Computed values

r2SCAN+rVV10 predicts that Co replacing Fe in a sheet of F6 Fe1 Y1 (25% Co-doped) has an electron affinity of 7.3 eV.
DFT (PBEsol) predicts that Mg1 S1 Se3 Zn3(0 1 0) surface (Cm) (10.0-Å-thick slab) has an electron affinity of 3.7 eV.
r2SCAN+D3(BJ) predicts that the (101) surface of AlSb (P42/mnm) (11.3 Å film) has an electron affinity of 4.0 eV. Measurements on AlSb (zincblende, F-43m) find an electron affinity of 3.6 eV (300 K).
DFT (PBEsol) gives As1 Ca1 La1 Se1(11-20) surface (R3m) (8.6-Å-thick slab) an electron affinity of 3.1 eV.